Calculated properties

At the B3LYP-D4/C-PCM level, the first transition state in the aqueous cleavage of the In-N bond of InF2(H2O)-NHIn(OH)2(H2O) (a cluster model of InN) by HCl (3 further explicit waters, etchant at 1 mol/L, its parts already together, a path on which the metal first binds the new group; at this point: In-Cl forms) shows an interatomic distance r(In-N) for the bond to the departing group of 2.171 Å, an absolute value of the imaginary frequency of 43 cm^-1, a d(In–Cl) of the forming bond of 2.905 Å and an angle between the forming bond and the leaving-group bond of 83 °.